DFT results

Calculations on RuNi4Si5 (space group Cmmm) with PET-OMat-S (machine-learned potential) (remark: without LO-TO splitting) yield a highest phonon wavenumber at q = 0 (without LO–TO splitting) of 346 cm-1. Calculations on GeHfO3 (space group R3m) with MACE-MPA-0 (machine-learned potential) (remark: without LO-TO splitting) yield a highest phonon wavenumber at q = 0 (without LO–TO splitting) of 584 cm-1.